{"formula": "uncovered Pt(111) substrate", "case": "one impact of a neutral 14.3 eV Xe atom, angle to normal: 45°, impact parameters: 0.92 Å and 1.05 Å (two top-layer Pt atoms), slab temperature: 0 K, time: at max. force on projectile", "xc": "RPBE on r²SCAN geometries", "remark": "not checked against measurements; one trajectory, not a mean", "E_pot relative to the resting slab plus the isolated projectile [eV]": 7.71}
{"formula": "gaseous S3", "case": "name: trisulfur", "xc": "binary-encounter-Bethe (BEB) theory on Hartree-Fock orbitals with an ωB97M-V threshold", "remark": "not checked against measurements", "electron-impact TICS at 70 eV [Å²]": 10.3, "electron-impact TICS at 100 eV [Å²]": 9.63, "electron-impact TICS at 200 eV [Å²]": 7.18, "electron-impact TICS at 500 eV [Å²]": 4.01, "electron-impact TICS at 1000 eV [Å²]": 2.38}
{"formula": "gaseous VOBr", "case": "name: bromooxovanadium", "xc": "r²SCAN-D4//ωB97X-D3(BJ)", "remark": "the singlet is spin-contaminated, so the true gap is probably about twice this", "triplet-to-singlet electronic energy change [eV]": 0.18}
{"formula": "polar orthorhombic ZrO2 (space group 29) with cation-site Ba at 3.12% and compensating O vacancies on 1.56% of the O sublattice", "case": "Zr31BaO63 SQS (one configuration), (111) film, in-plane strain -3% biaxial, single domain, long axis labelled 1, polarization axis labelled 3 with its sense taken from the fluorite parent", "xc": "DFT-LDA", "remark": "not checked against measurements", "stiffness tensor element c44 [GPa]": 87, "stiffness tensor element c55 [GPa]": 98, "stiffness tensor element c66 [GPa]": 125}
{"formula": "adsorbed layer of CH on Si-terminated MnP-type RhSi(011), indexed with b < a < c", "case": "simulation cell of 1.58 nm² in the surface plane", "xc": "r²SCAN+rVV10//rev-vdW-DF2", "remark": "not checked against measurements; the surface itself rearranges", "mean formation energy per adsorbate at 2.5 per nm², against CH4(g) and H2(g) [eV]": 2.00, "mean formation energy per adsorbate at 5.1 per nm², against CH4(g) and H2(g) [eV]": 1.98, "mean formation energy per adsorbate at 7.6 per nm², against CH4(g) and H2(g) [eV]": 2.00, "mean formation energy per adsorbate at 10.1 per nm², against CH4(g) and H2(g) [eV]": 2.08, "mean formation energy per adsorbate at 10.7 per nm², against CH4(g) and H2(g) [eV]": 2.11, "mean formation energy per adsorbate at 11.4 per nm², against CH4(g) and H2(g) [eV]": 2.16}
{"formula": "vapor-phase conversion of BCl3 and Al(CH3)3 into BCl2CH3 and Al(CH3)2Cl by exchange of ligands", "xc": "r²SCAN-D4//ωB97X-D3(BJ)", "remark": "not checked against measurements", "enthalpy of reaction at 298 K [kJ/mol]": -114.0}
{"formula": "F adlayer on the Si-terminated t-WSi2(112) surface", "case": "simulation cell of 1.24 nm² in the surface plane", "xc": "rev-vdW-DF2", "remark": "the surface itself rearranges", "electron work function at a surface coverage of 14.5 nm⁻² [eV]": 6.47, "average Bader charge per adsorbate at a coverage of 14.5 nm⁻² [e]": -0.85, "electron work function at a surface coverage of 16.9 nm⁻² [eV]": 6.75, "average Bader charge per adsorbate at a coverage of 16.9 nm⁻² [e]": -0.84}
{"formula": "amorphous Si3N4 terminated with 4.3 F atoms and 4.3 NH groups per nm²", "case": "etch step (*N)3SiF + HF(g) + H2O(g) → (*N)2SiF2 + *NH + H2O(g) (HF breaking the Si-N back bond, with H2O as the proton's relay), at the Si atom initially bonded to one F (1.58 Å) and three N (1.73, 1.77, 1.80 Å), 1.77 Å bond cleaved, 1.16 nm² surface cell", "xc": "r²SCAN+rVV10", "remark": "not checked against measurements; one patch of a glass that a learned potential made; one site of one small amorphous model; the surface is metastable, as it has a lower form", "coadsorption energy E_coads of both reactant molecules (negative = bound) [eV]": -1.24, "energy of the separated products relative to the separated reactants for the best site found [eV]": -2.05}
{"formula": "amorphous phase of In-Ga-Zn-O with 1:2:1 cation stoichiometry", "case": "O atom (of a hydroxyl; neighbours Zn at 2.03 Å (which has 4 O), In at 2.14 Å (6 O), In at 2.44 Å (6 O); H at 0.973 Å; 0.97 Å from the defect) at interstitial H (charge +1; as a hydroxyl; nearest metals Zn at 2.4 Å, In at 2.6 Å, In at 2.6 Å, Ga at 2.9 Å and Ga at 3.0 Å)", "xc": "r²SCAN ΔSCF", "remark": "a learned potential made the glass; without the cell's charged background, about 0.2 eV higher per unit of positive charge", "O 1s core-level binding energy shift relative to the O average in the defect-free film [eV]": 1.01}
{"formula": "Ta at the Σ5 symmetric tilt grain boundary on the (310) plane with [001] tilt axis in fcc Rh", "case": "solute coverage of one atom per 0.91 nm²", "xc": "r2SCAN meta-GGA", "remark": "only its sign was checked against measurements", "effect of solute on work of separation, per solute atom, Rice-Wang (positive = cohesion-enhancing, negative = embrittling), ground-state solute site on either fracture surface [eV]": -0.15, "change in work of separation per unit area (solute at its most stable site on either fracture surface) [J m-2]": -0.03}
{"formula": "AlN", "sg": "P63mc", "case": "ordered alloy with Si on 1 of 8 Al sites, wurtzite structure, neutral Al7SiN8 cell of symmetry P3m1, in tension along [0001], other stresses relaxed", "xc": "r2SCAN meta-GGA", "remark": "run without spin, though a magnetic state lies lower at the highest stress", "transverse strain ε_[2-1-10] under an applied tensile strain of 13.8% [%]": -1.8, "transverse strain ε_[2-1-10] under an applied tensile strain of 15% [%]": -1.8}
{"formula": "Hf0.5Zr0.5O2 (polar orthorhombic, Pca2_1) co-doped with Gd on 6.25% and Ga on 6.25% of cation sites, with charge-compensating vacancies on 3.12% of the O sublattice", "case": "unstressed, one Hf14Zr14Gd2Ga2O62 SQS, uniform polarization inversion, SA-type oxygen displacement across the cation planes, Pbcm structure on the path", "xc": "r²SCAN+rVV10", "remark": "includes an atom's hop to another site", "anion switching displacement relative to the cations (mean) [angstrom]": 0.765, "anion effective charge Z_eff averaged over its displacement [e]": -2.02}
{"formula": "α-cristobalite SiO2(101) with 4.9 single silanols per nm²", "case": "etch step (*O)3Si(OCH3) + HF(g) → (*O)2SiF(OCH3) + *OH (HF breaking the Si-O back bond), 1.63 nm² cell", "xc": "transition-state theory on r²SCAN+rVV10", "remark": "this method missed its lab check on barriers", "log10 of the rate of passage through the TS in s⁻¹ per free site from the gas-phase reactant at 1 Torr and 250 °C": -5.7, "log10 of the rate of passage through the TS in s⁻¹ per free site from the gas-phase reactant at 1 Torr and 600 °C": -2.5, "decadic logarithm of the barrier-crossing rate constant in s⁻¹ from the adsorbed state at 25 °C": -13.7, "decadic logarithm of the barrier-crossing rate constant in s⁻¹ from the adsorbed state at 250 °C": -2.4, "decadic logarithm of the barrier-crossing rate constant in s⁻¹ from the adsorbed state at 600 °C": 3.6}
{"formula": "gas-phase dissociative electron attachment e⁻ + NbO(OMe)3 → Nb(OMe)3⁻ + O", "xc": "B2GP-PLYP-D3(BJ)//ωB97X-D3(BJ)", "remark": "not checked against measurements; spin-contaminated", "0 K thermochemical threshold energy [eV]": 7.99}
{"formula": "a-InGaZnO4 (low density, 4.75 g/cc)", "case": "O atom (neighbours Ga at 1.85 Å (which has 4 O), Ga at 1.89 Å (3 O), In at 2.21 Å (5 O), In at 2.58 Å (5 O); 3.02 Å from the defect) at interstitial H (charge -1; as H on metal; nearest metals Ga at 1.5 Å, Ga at 3.2 Å and In at 4.0 Å)", "xc": "HSE06 ΔSCF on r²SCAN geometries", "remark": "not checked against measurements; a learned potential made the glass; usually not the lowest form at this charge; without the cell's charged background, about 0.2 eV higher per unit of positive charge", "O 1s core-level binding energy shift relative to the O average in the defect-free film [eV]": 0.18}
{"formula": "In-Zn-O in the amorphous phase (In:Zn at. ratio 1:1)", "case": "O atom (neighbours Zn at 1.91 Å (which has 4 O), Zn at 1.93 Å (3 O), In at 2.19 Å (5 O), In at 2.41 Å (6 O); 3.43 Å from the defect) at an O vacancy (charge +2; the missing O was bonded to 2 In and 1 Zn; nearest metals In at 2.0 Å, In at 2.1 Å, Zn at 2.8 Å, Zn at 3.3 Å and Zn at 3.5 Å)", "xc": "HSE06 ΔSCF on r²SCAN geometries", "remark": "not checked against measurements; a learned potential made the glass; without the cell's charged background, about 0.2 eV higher per unit of positive charge", "O 1s core-level binding energy shift relative to the O average in the defect-free film [eV]": 0.45}